First-principles data

Ba2BN2F in Pnma | DFT-r2SCAN | b-axis hole effective mass: 1.2 m0 | effective hole mass parallel to a: 1.2 m0 | effective hole mass along the crystallographic c axis: 15 m0
RbCu2OsCl8 in P-1 | r2SCAN+U+rVV10 | E_form: -0.94 eV per atom
As1 H1 O4 Tl2 in P1 | r2SCAN shifted to the HSE06 gap | refractive index at 589 nm for light polarized at 33° to a: 1.96 | index of refraction at 45° to the b-axis for a wavelength of 589 nm: 2.04 | refractive index (589 nm, 35° from c): 2.10
Au3 Ca3 Cu1 in C2/m | DFT-r2SCAN | Cu 3d orbital occupancy per atom: 9.9 | DOS-weighted average of E − EF over occupied Cu 3d states: -2.65 eV | Au 5d orbital occupancy per atom: 9.8 | DOS-weighted average of E − EF over occupied Au 5d states: -4.88 eV
Rb4Ce3VS8 in R-3m | DFT-HSE06 | theoretical Eg: 1.39 eV
Fr2 Ga9 K1 in I-4m2 | r2SCAN shifted to the HSE06 gap | theoretical E_onset − Eg: 0.20 eV | energy at which direct absorption first reaches 10 per micrometre: 0.93 eV | α_direct at λ = 589 nm: 63 per μm | ideal solar cell efficiency for a 0.5 μm thick absorber with direct absorption only: 13.6 %
Li5Mg7 in C2/m | DFT-r2SCAN | E_form: -0.05 eV per atom
Ge1 Mg2 Rh4 Zr1 in P4/mmm | DFT-r2SCAN | average interband dielectric loss factor ε″ over the 800–2500 nm band: 28
Ag3 Au2 Mg4 in C2/m | DFT-r2SCAN | first-neighbor distance r(Ag–Ag): 2.78 Å | minimum Mg–Au interatomic distance: 2.79 Å | minimum Mg–Ag interatomic distance: 2.82 Å
Ac1 F6 Li1 Ni1 in P312 | r2SCAN+U | theoretical Eg (direct): 5.48 eV | theoretical band gap including spin-orbit coupling: 5.44 eV
C6H4O4N2·2H2O in P-1 | r2SCAN + SOC | valence-band spin splitting: 0.00 meV | valence-band spin-splitting strength αv: 0.00 eV Å | magnitude of the conduction-band spin splitting: 0.00 meV | conduction band spin splitting parameter αc: 0.00 eV Å
AcAlSeO6 in P312 | DFT-r2SCAN | minimum Se–O interatomic distance: 1.81 Å | minimum Al–O interatomic distance: 1.90 Å | minimum Ac–O interatomic distance: 2.52 Å